Formula	System	Theory	new Cl–Li bond length in the product [Å]
LiF(100)	ligand transfer F* + SnCl4 → Cl* + SnFCl3, which hands Cl to a top Li atom (originally bonded to 5 F), 1.18 nm² cell	r2SCAN+rVV10	2.37